Computed values

PtAl4 (R-3m), on the lattice of NiAl4
functional: r2SCAN-L
DOS within ~0.2 eV of E<sub>F</sub>: 0.357 states/eV per atom